Task: estimate the HSE06 result for the (112̄0) face of Ga₃BN₃P (P3m1, trigonal) (t_film = 4.8 Å).
Answer: average nearest-neighbor distance ⟨d_NN⟩ 1.774 Å, film thickness (nucleus to nucleus) 3.595 Å and minimum distance between any two atoms 1.396 Å

Task: estimate the r2SCAN result for the (001) surface of TaNbGe (Pnma) (8.4 Å film).
Answer: average nearest-neighbor distance ⟨d_NN⟩ 2.631 Å, film thickness (nucleus to nucleus) 6.832 Å and minimum distance between any two atoms 2.610 Å

Q: What does r2SCAN give for the (100) face of MgCu₂SiS₄ (I4̄2m, tetragonal) (t_film = 13.4 Å)?
A: The average nearest-neighbor distance ⟨d_NN⟩ is 2.189 Å, the film thickness (nucleus to nucleus) is 13.52 Å and the minimum distance between any two atoms is 2.079 Å.

Task: estimate the r2SCAN result for the (100) face of TaRh₂Zn (I4/mmm, tetragonal) (t_film = 6.1 Å).
Answer: average nearest-neighbor distance ⟨d_NN⟩ 2.629 Å, film thickness (nucleus to nucleus) 4.381 Å and minimum distance between any two atoms 2.586 Å

Q: What does r2SCAN give for the (110) surface of K2NaZnF6 (Fm-3m) (5.9 Å film)?
A: The average nearest-neighbor distance ⟨d_NN⟩ is 2.102 Å, the film thickness (nucleus to nucleus) is 5.101 Å and the minimum distance between any two atoms is 1.885 Å.

Q: What does r2SCAN give for the (100) face of Ga₄NPAs₂ (I4̄2m, tetragonal) (t_film = 10.6 Å)?
A: The average nearest-neighbor distance ⟨d_NN⟩ is 2.137 Å, the film thickness (nucleus to nucleus) is 8.682 Å and the minimum distance between any two atoms is 1.897 Å.

Q: What does r2SCAN give for the (110) face of Ba₃Ca (P4/mmm, tetragonal) (t_film = 6.8 Å)?
A: The average nearest-neighbor distance ⟨d_NN⟩ is 3.988 Å, the film thickness (nucleus to nucleus) is 3.664 Å and the minimum distance between any two atoms is 3.905 Å.

Task: estimate the HSE06 result for the (11-20) surface of Cd4ZnSSe4 (R3m) (8.4 Å film).
Answer: average nearest-neighbor distance ⟨d_NN⟩ 2.517 Å, film thickness (nucleus to nucleus) 6.980 Å and minimum distance between any two atoms 2.401 Å

Task: estimate the PBEsol result for the (10-10) surface of IrCo4Pt (P-3m1) (11.3 Å film).
Answer: average nearest-neighbor distance ⟨d_NN⟩ 2.422 Å, film thickness (nucleus to nucleus) 9.917 Å and minimum distance between any two atoms 2.313 Å

Task: estimate the r2SCAN result for the (0001) face of Ag₃Te (P6₃/mmc, hexagonal) (t_film = 7.1 Å).
Answer: average nearest-neighbor distance ⟨d_NN⟩ 2.863 Å, film thickness (nucleus to nucleus) 5.028 Å and minimum distance between any two atoms 2.805 Å

Task: estimate the r2SCAN result for the (110) face of Y₅Cu₄Al (P4/mmm, tetragonal) (t_film = 9.7 Å).
Answer: average nearest-neighbor distance ⟨d_NN⟩ 2.849 Å, film thickness (nucleus to nucleus) 7.593 Å and minimum distance between any two atoms 2.794 Å

Task: estimate the r2SCAN result for the (11-20) surface of CaYS2 (P63/mmc) (3.9 Å film).
Answer: average nearest-neighbor distance ⟨d_NN⟩ 2.639 Å, film thickness (nucleus to nucleus) 1.981 Å and minimum distance between any two atoms 2.609 Å

Q: What does r2SCAN give for the (112̄0) face of KNaCu₂Te₂ (P3̄m1, trigonal) (t_film = 11.0 Å)?
A: The average nearest-neighbor distance ⟨d_NN⟩ is 2.728 Å, the film thickness (nucleus to nucleus) is 9.272 Å and the minimum distance between any two atoms is 2.427 Å.

Q: What does PBEsol give for a (110)-oriented slab of MgPtIn (~11 Å thick, outermost In replaced by Pb)?
A: The average nearest-neighbor distance ⟨d_NN⟩ is 2.685 Å, the thickness between the outermost atoms is 9.391 Å and the distance from a substituted site to the nearest host atom in the film is 2.767 Å.

Task: estimate the r2SCAN result for the (101) face of La₅YAg₄ (P4/mmm, tetragonal) (t_film = 11.0 Å).
Answer: average nearest-neighbor distance ⟨d_NN⟩ 3.201 Å, film thickness (nucleus to nucleus) 9.685 Å and minimum distance between any two atoms 3.101 Å

Q: What does HSE06 give for the (010) face of Sc₂Se₃ (P2₁/m, monoclinic) (t_film = 5.7 Å)?
A: The average nearest-neighbor distance ⟨d_NN⟩ is 2.534 Å, the film thickness (nucleus to nucleus) is 4.785 Å and the minimum distance between any two atoms is 2.438 Å.

Task: estimate the HSE06 result for the (010) face of Ca₆SeTe₅ (C2/m, monoclinic) (t_film = 19.8 Å).
Answer: average nearest-neighbor distance ⟨d_NN⟩ 3.068 Å, film thickness (nucleus to nucleus) 18.06 Å and minimum distance between any two atoms 2.891 Å

Task: estimate the HSE06+D3 result for a sheet of ScTeI (Pmmn) (1 layer).
Answer: average nearest-neighbor distance ⟨d_NN⟩ 2.897 Å, thickness between the outermost atoms 6.389 Å, a-axis lattice constant 4.083 Å and lattice constant b 5.804 Å

Task: estimate the r2SCAN result for the (101̄0) face of Au₅Cu (P6̄2m, hexagonal) (t_film = 12.7 Å).
Answer: average nearest-neighbor distance ⟨d_NN⟩ 2.747 Å, film thickness (nucleus to nucleus) 11.31 Å and minimum distance between any two atoms 2.686 Å

Q: What does r2SCAN give for the (100) face of HfZrAg (P4/nmm, tetragonal) (t_film = 7.7 Å)?
A: The average nearest-neighbor distance ⟨d_NN⟩ is 2.962 Å, the film thickness (nucleus to nucleus) is 6.104 Å and the minimum distance between any two atoms is 2.860 Å.

Task: estimate the HSE06 result for the (100) surface of Ca2MoO5 (C2) (8.6 Å film).
Answer: average nearest-neighbor distance ⟨d_NN⟩ 1.934 Å, film thickness (nucleus to nucleus) 7.569 Å and minimum distance between any two atoms 1.755 Å

Q: What does r2SCAN give for the (112̄0) face of In₂AlN₃ (P3̄m1, trigonal) (t_film = 7.9 Å)?
A: The average nearest-neighbor distance ⟨d_NN⟩ is 2.114 Å, the film thickness (nucleus to nucleus) is 6.527 Å and the minimum distance between any two atoms is 1.906 Å.

Q: What does r2SCAN give for the (010) face of ScAgTe₂O₈ (Cmmm, orthorhombic) (t_film = 7.1 Å)?
A: The average nearest-neighbor distance ⟨d_NN⟩ is 1.973 Å, the film thickness (nucleus to nucleus) is 6.370 Å and the minimum distance between any two atoms is 1.889 Å.

Task: estimate the r2SCAN result for the (110) surface of MoPt4 (I4/mmm) (3.9 Å film).
Answer: average nearest-neighbor distance ⟨d_NN⟩ 2.633 Å, film thickness (nucleus to nucleus) 1.882 Å and minimum distance between any two atoms 2.526 Å